formula; symmetry; system; method; defect formation energy [eV]
trigonal Ti5NbAl2C4; #156; neutral antisite aluminum on the titanium sublattice (site 3 of 5), pure-element reservoirs, 48-atom supercell; r2SCAN; 1.8